Calculated properties

formula  symmetry  theory  average nearest-neighbor distance around Ni (CN = 10) [Å]
orthorhombic Al6CuNi5  Immm  DFT (PBEsol)  2.447